First-principles data

1. bare Mo(110) versus β-Si3N4(0001) with 6.0 Si-H and 6.0 NH per nm², initial uptake of MoCl5 with no inhibitor, precursor at 10 Pa: transition-state theory on r2SCAN+rVV10 (no better than guessing on published processes) (remark: this method missed its lab check on sticking probabilities; first steps on ideal surfaces, not a film's selectivity; this approach missed its lab check on selectivity; uptake on H-terminated Si3N4 is rough; uptake on Mo(110) may be too high) log10(r(Mo(110))/r(H-terminated Si<sub>3</sub>N<sub>4</sub>)) at 400 °C 8.8, log10(r(Mo(110))/r(H-terminated Si<sub>3</sub>N<sub>4</sub>)) at 550 °C 7.9